First-principles data

crystal	space group	system	functional	remark	result
Si dangling bond (backed by three Si) with N in place of the Si near the interface of SiO2 on Si0.75Ge0.25(001) strained to Si	-	0.8 Å from interface 2 on the Si0.75Ge0.25 side	r2SCAN meta-GGA	one site in one model; shallow levels aren't counted	q (E_VBM ≤ E_F ≤ E_CBM, Si0.75Ge0.25) 0.00 e
4H-SiC	-	F atom occupying a C lattice site complexed with an As atom occupying a Si lattice site, 4H polytype, charge +1, spin 1/2, on the hexagonal site of Si and the quasi-cubic site of C, about C1 symmetry, nucleus: Si with 4 C at 1.88 to 1.90 Å, 2.96 Å from the atom with the most spin	PBEsol on HSE06 geometries	-	spin density integrated over the atom's Voronoi cell 0.026 electrons
zinc-blende InP	F-43m	Fe on In's site, charge -1, spin 2, about D2d symmetry, nucleus: P with 4 In at 2.56 to 2.57 Å, 6.42 Å from the atom with the most spin, mean of 8 alike	DD-PBE0 on HSE06 geometries	the isotropic part lacks core polarization	isotropic ³¹P hyperfine coupling constant 4.62 MHz; dipolar ³¹P hyperfine coupling T (A∥ = A_iso + 2T) 0.66 MHz
cubic diamond (C)	-	substitutional Co, spin magnetic moments of 0 and 1 μB in charge states +1 and 0, respectively	DD-r²SCAN	such values missed their lab check	full width at half maximum of the emission band at 0 K for electron capture at charge +1 0.25 eV; photoluminescence linewidth at 0 K for recombination of a valence-band hole with the defect in charge state 0 0.28 eV
MgO	-	Ti atom occupying a Mg lattice site complexed with a F atom occupying an O lattice site, charge 0, spin 3/2, about Cs symmetry, nucleus: Ti with 5 O at 2.22 to 2.23 Å and 1 F at 2.28 Å, part of the defect and with the most spin	r²SCAN on HSE06 geometries	not checked against measurements	e²qQ/h of ⁴⁷Ti 33.0 MHz
a (111) superlattice of perovskite BaTiO3 and CaTiO3	-	1 and 1 cation planes in turn, stress-free, space group R3, pseudocubic axes a ≤ b ≤ c	DFT (PBEsol)	not checked against measurements	average polar displacement of Ti along a 0.107 Å; average Ti polar off-centering along b 0.107 Å; mean Ti polar displacement along the c axis 0.107 Å
HfO2-on-SiO2 dielectric stack on the (001) surface of silicon	-	Si atom (bonded to 2 O at 1.63 to 1.64 Å and 2 Si at 2.37 to 2.44 Å; 4.6 Å from the defect's centre; 0.2 Å into the Si from the Si/SiO2 interface at the channel's upper face) at interstitial H (charge +1; 0.9 Å into the Si from the Si/SiO2 interface at the channel's upper face) in a stack	HSE06 ΔSCF	atoms' shifts narrowly missed their lab check; one small model of the interface; the frozen core made Si's shifts 12% too large in test molecules	E_B(Si 2p, with defect) − E_B(Si 2p, same atom without defect) 0.28 eV
surface-bound SiBr3CH3 on (210)-oriented HfSi (silicon termination, axial lengths b < c < a)	-	-	r²SCAN+rVV10//rev-vdW-DF2	the same calculation in rev-vdW-DF2 missed its lab check	adsorption energy E_ads (negative = bound) -0.92 eV; formation energy relative to CH4(g), SiH4(g), HBr(g) and H2(g) -3.27 eV
LiF(100)	-	ligand transfer F* + SiHCl(CH3)2 → H* + SiFCl(CH3)2, which hands H to a top Li atom (originally bonded to 5 F), lateral cell area of 1.18 nm²	rev-vdW-DF2//r²SCAN+rVV10	not checked against measurements; a surface atom is also pulled from its site	reaction energy with products still adsorbed, relative to the separated reactants 2.29 eV
GaAs	F-43m	B replacing Ga at a full screw dislocation, Burgers vector 1/2⟨110⟩, line along ⟨110⟩, core structure: glide set, reconstructed with a double period, one defect per 16.0 Å of line	dielectric-dependent r²SCAN hybrid on r²SCAN geometries	the same calculation in r2SCAN missed its lab check in Si	dislocation binding energy of the defect with charge 0, positive if attractive 0.14 eV
As in place of one Zr atom 4.6 Å below the Si-terminated ZrSi2(021) surface	-	axes c < a < b	BEEF-vdW on rescaled rev-vdW-DF2 geometries	the same calculation in rev-vdW-DF2 missed its lab check on pure metals; metastable, as a structure with a displaced host atom lies lower	ΔE_sub (As from AsH3(g) − 3/2 H2(g), Zr to Zr(s)) 3.62 eV
single P adatom on uncoated ZrN(100)	-	-	r²SCAN+rVV10	not checked against measurements; the program warned about an electronic state	E_ad, free-atom reference (negative for exothermic adsorption) -4.617 eV
bixbyite Y2O3	-	N atom occupying an O lattice site complexed with a Ca atom occupying an Y lattice site, charge +1, spin 1/2, on the Y site with 6 O at a mean 2.28 Å, about C1 symmetry, nucleus: Y with 6 O at 2.24 to 2.35 Å, 5.01 Å from the atom with the most spin	DD-PBE0 on HSE06 geometries	-	spin density integrated over the atom's Voronoi cell 0.001 electrons
reactant complex of the gas-phase ligand exchange CuI + Al(N(CH3)2)3 → Cu(N(CH3)2) + Al(N(CH3)2)2I	-	singlet state	PW6B95-D3(BJ)//ωB97X-D3(BJ)	not checked against measurements	enthalpy change from the free reactants at 298 K -149.4 kJ mol⁻¹
HfZrO4	Pc	H in an interstitial position complexed with a Ti atom occupying a Hf lattice site, orthorhombic (polar), alternately stacked (001) planes of Hf and Zr, defect charge -3, C1 point symmetry	RPBE at r²SCAN's lattice	-	length of the defect's H-Zr bond 1.958 Å
fragmentation of adsorbed Ti(CH3)Cl3 into adsorbed Ti(CH3)Cl2 and one chlorine adatom on the Si-terminated (111) face of C54 TiSi2 precovered with hydrogen at an areal density of 17.6 atoms/nm²	-	simulation cell of 1.36 nm² in the surface plane	harmonic transition-state theory on RPBE//rev-vdW-DF2	the layer has a lower arrangement that the search missed; the barrier may be far too high, as the path may not begin at the reactant's lowest pose; the saddle has no imaginary mode on a rigid slab; the surface itself rearranges; the search may have missed a lower arrangement of the layer; may include a further rebuilding of the surface; may be too fast, as any rise to the separated fragments isn't counted	log10 of the reactive sticking coefficient at 300 °C, neglecting site blocking by the layer -18.7
supported 3-atom Ta cluster on bare NiSi(010) (Pnma, shortest axis along b)	-	lowest-energy motif found, surface reactions not excluded	r²SCAN+rVV10	this method missed its lab check; may include a change of the surface itself; it reacts with the surface, and a lower structure may well be missing; the thin slab distorts; the surface is metastable, as it has a lower form	−E_form per atom of the adsorbed cluster, relative to isolated adatoms (positive = stable) 0.30 eV
a-InGaZnO (In:Ga:Zn = 5:1:6)	-	O atom (bonded to 1 In and 3 Zn; 2.97 Å from the defect) at an O vacancy with one H 2.6 Å away (charge -1; as H on metal; the missing O was bonded to 2 In and 2 Zn; the metals nearest to the vacant site are In at 1.6 Å, In at 1.9 Å, Zn at 2.6 Å, Zn at 2.7 Å and Zn at 2.9 Å)	HSE06 on r²SCAN geometries	such values missed their lab check; a learned potential made the glass; it may ionize in a larger cell; metals trap two of the electrons, and in HSE06 such forms are almost never as stable as charge +1	¹⁷O NMR quadrupolar coupling parameter C_Q -1.65 MHz
lone Sn ad-atom on Pd(111)	-	-	transition-state theory on r²SCAN+rVV10 with PBEsol's prefactor	this method missed its lab check on barriers; the slab's magnetism may be an artefact; only a scale, as the barrier is under 3 kT	rate constant k_hop(400 °C) per path, easiest direction 1.6e+11 s⁻¹
slab model of the orthorhombic Pca21 HfO2 (100) surface (free-standing, 4 cation layers)	-	polar axis ∥ c, double-sided H2O adsorption at 2 per 25 Å² per face	r²SCAN+rVV10	not checked against measurements; sensitive to the arrangement of H; the k-mesh can miss a band edge	electron affinity measured from the bulk E_C to the mean of the two surface vacuum levels 1.25 eV
Cu	Fm-3m	substitutional Mn-P pair (both on Cu sites), separated by 4.41 Å, their lattice sites by 4.37 Å, 2 host atoms adjacent to both, 108-site supercell	r2SCAN meta-GGA	-	Mn site moment, m(Mn) 3.92 μ_B; P site moment, m(P) 0.00 μ_B
vacant O site near the boundary between HfO2/SiO2 and a Si0.75Ge0.25(001) layer constrained to the in-plane Si lattice constant	-	2.6 Å into the amorphous SiO2 from interface 1, the upper (001) face of Si0.75Ge0.25 against SiO2, total charge 0, reaction: among the atoms of Si-Si + H2O, a step that breaks Si-H and O-H and forms Si-H and O-H	r2SCAN meta-GGA	one path at one site in one model; a more direct path may be much lower; not checked against measurements	transition-state energy relative to the isolated neutral site and gas-phase H2O 0.14 eV
bare (101) surface of anatase TiO2	-	reaction ZnEt* → Zn* + Et* (further dissociation; following ZnEt2 → ZnEt* + Et*; the grafted Zn is bonded to two O of the surface), 1.16 nm² slab cell	transition-state theory on rev-vdW-DF2//r²SCAN+rVV10	not checked against measurements; a lower path may exist	log10 k (k in s⁻¹) at 100 °C -7.7; log10 k (k in s⁻¹) at 200 °C -3.5; log10 k (k in s⁻¹) at 300 °C -0.7; log10 k (k in s⁻¹) at 400 °C 1.2
gas-phase ligand exchange Ir(Me-amd)(CO)2 + Al(CH3)3 → Ir(CH3)(CO)2 + Al(Me-amd)(CH3)2	-	Me-amd: N,N'-dimethylacetamidinate	ωB97M-V//ωB97X-D3(BJ)	-	ratio of the Eckart tunneling-corrected to the uncorrected rate constant for the highest TS at 100 °C 1; ratio of the Eckart tunneling-corrected to the uncorrected rate constant for the highest TS at 200 °C 1; ratio of the Eckart tunneling-corrected to the uncorrected rate constant for the highest TS at 300 °C 1; ratio of the Eckart tunneling-corrected to the uncorrected rate constant for the highest TS at 400 °C 1
reaction Ru(EtCp)(dmpd)* → Ru(cyclo[C(CHCH3)CHCHCHCH])(dmpd)* + H* on Ru(0001) precovered with 7.5 CO per nm²	-	1.59 nm² cell, dmpd: 2,4-dimethylpentadienyl	optB88-vdW//rev-vdW-DF2	the same calculation in rev-vdW-DF2 missed its lab check on clean surfaces' barriers; any barrier to entering the layer is left out	saddle-point energy with respect to the gaseous reactant -1.28 eV
hydroxylated α-Al2O3(0001) with 15.3 bridging OH per nm²	-	reaction O-H* + O-Si(OH)3* → (O)2Si(OH)2* + H2O (condensation; following O-H* + SiCl4 → O-SiCl3* + HCl and then O-SiCl3* + H2O → O-SiCl2(OH)* + HCl and then O-SiCl2(OH)* + H2O → O-SiCl(OH)2* + HCl and then O-SiCl(OH)2* + H2O → O-Si(OH)3* + HCl; the grafted Si is bonded to one O of the surface), periodic cell with a 1.37 nm² cross section	RPBE//r²SCAN+rVV10	not checked against measurements	barrier height ΔE‡ 1.29 eV; reverse activation barrier E_a,r with respect to the adsorbed products 0.87 eV; largest energy rise from any state to any later state along the reaction coordinate, including product desorption 1.29 eV
Si_Se point defect in suspended monolayer 1T-ZrSe2	-	-	rev-vdW-DF2	one charge is never the lowest in HSE06 (negative U); such values missed their lab check	(-/2-) thermodynamic transition level above the valence band edge 0.61 eV; (-/2-) thermodynamic transition level below the conduction band edge -0.15 eV; CTL (-1/-2) w.r.t. vacuum -5.15 eV
cobalt interstitial in amorphous HfAl2O5	-	defect charge +3, E_F at mid-gap, mean over cells (lowest-energy site in each)	r2SCAN meta-GGA	not checked against measurements; a learned potential made the glass	formation energy in the Co-rich limit (bulk Co reference) 2.11 eV; solution energy (atomic Co reference) -2.52 eV
amorphous InGaO_x (In/Ga = 1/2)	-	Ga atom (bonded to 4 O; to 5 O without the defect; 2.30 Å from the defect) at an O vacancy with one H 2.3 Å away (charge -1; as H on metal; the missing O was bonded to 1 In and 3 Ga; the metals nearest to the vacant site are Ga at 1.6 Å, Ga at 1.7 Å, Ga at 2.3 Å, In at 2.7 Å and Ga at 3.3 Å)	r2SCAN meta-GGA	not checked against measurements; a learned potential made the glass; metals trap two of the electrons, and in HSE06 such forms are almost never as stable as charge +1; without the cell's charged background, about 0.2 eV higher per unit of positive charge; with the core hole its sign may differ	initial-state gallium 1s core-electron binding energy minus its mean value in the film without defects 0.41 eV; initial-state Ga 1s core-level binding energy shift relative to the same atom in the defect-free structure 0.29 eV
NiAl	Pm-3m	vacancy-assisted K migration, occupying the Al lattice site, associated with a missing Al atom	PBEsol on r²SCAN geometries	not checked against measurements; in the lowest pair an atom of Ni has filled the Al vacancy and left its own site empty	E_b(solute–vacancy), with E_b > 0 for attraction 0.94 eV
single oxygen vacancy flanked by 2 N that substitute for 2 O, near the interface of amorphous HfO2 on amorphous InGa3Zn2O8	-	0.2 angstroms inside the HfO2 (amorphous) from interface 1	HISS	one site in one model; a nearby site is lower; a lower state of another sort isn't counted; includes a wider rearrangement of the stack; the same calculation in HSE06 missed its lab check	Fermi level above the amorphous InGa3Zn2O8 VBM at which charge states +6 and +5 have equal formation energy 1.73 eV
argutite (GeO2)	-	Mn atom occupying a Ge lattice site, charge -1, spin 2, about D2h symmetry, nucleus: Ge with 6 O at 1.87 to 1.93 Å, 3.41 Å from the atom with the most spin, mean of 4 alike	r²SCAN on HSE06 geometries	-	nuclear quadrupole coupling constant C_Q of ⁷³Ge 12.6 MHz; spin density integrated over the atom's Voronoi cell 0.003 electrons